- hexagonal Nb$_3$TiS$_6$ in P6$_3$22, No. 182: DFT (r2SCAN) bulk modulus 97 GPa